crystal  space group  case  experimental value  functional  remark  result
RuCoH3  Cmcm  -  -  MACE-MPA-0 (machine-learned potential)  -  lowest optical phonon at the zone centre (negative if imaginary) -577.0 cm⁻¹
As8Te9  R-3m  -  -  r2SCAN+D3(BJ)  doubtful: it includes the strain energy of another functional's geometry  formation energy 0.04 eV/atom
CsBiF4  R-3m  at 3 GPa  -  DFT-LDA  -  hole mass (harmonic mean over directions) 1.595 m_e
Ta2RuFe  P4/mmm  -  -  GGA-PBEsol  -  volume 14.8 Å³/atom
AuCuGa2O4  P-6m2  -  -  MACE-MPA-0 (machine-learned potential)  -  shear modulus (Hill average) 45.70 GPa; Young's modulus (Hill average) 122.4 GPa; elastic constant C11 182.4 GPa; elastic constant C12 72.93 GPa; elastic constant C13 85.43 GPa; elastic constant C33 337.5 GPa
OsSeTe  Pmn2_1  -  -  HSE06@PBE  -  theoretical smallest direct gap 1.534 eV
SnO2 (tin dioxide)  -  free-standing 2D crystal  -  r2SCAN meta-GGA  -  electron affinity 5.35 eV
LaCuOTe (lanthanum copper oxytelluride)  P4/nmm  -  -  GGA-PBEsol  -  hole mass (harmonic mean over directions) 0.399 m_e
Ge9Si  R3m  -1.2% biaxial strain in the (0001) plane  -  GFN1-xTB (tight binding)  doubtful: the gap is so narrow that the bands may be crossed or inverted  theoretical smallest direct gap 0.057 eV
CoNiSi4  C2/m  +4.5% shear strain between [010] and [001]  -  GGA-PBEsol  -  mean distance to the nearest neighbour 2.284 Å; shortest distance from Co to its first shell of neighbours 2.274 Å; longest distance from Co to its first shell of neighbours 2.328 Å
NiCuAl4  P4/mmm  -  -  GGA-PBEsol  -  volume 15.3 Å³/atom
ReRu  P3m1  -3% biaxial strain in the (0001) plane  -  GGA-PBEsol  -  lattice constant a 2.644 Å; lattice constant c 22.05 Å; density 17.87 g/cm³; mean distance to the nearest neighbour 2.644 Å; shortest distance from Re to its first shell of neighbours 2.644 Å; longest distance from Re to its first shell of neighbours 2.770 Å
YLuRu6C4  P6/mmm  +1.5% biaxial strain in the (0001) plane  -  GGA-PBE  -  density of states within about 0.4 eV of the Fermi level 0.474 states/eV per atom
Nb2TiVO8  C2/m  -  -  WC  -  magnetic moment 0.21 μB/atom
tetragonal SrHfO3  I4/mcm  -  SrHfO3 (monoclinic): formation enthalpy = -1783.6 kJ/mol (298 K)  GGA-PBE  -  formation energy -3.32 eV/atom
Sc4Sb2O  I4/mmm  -  -  GGA-PBE  -  density of states within about 0.2 eV of the Fermi level 0.680 states/eV per atom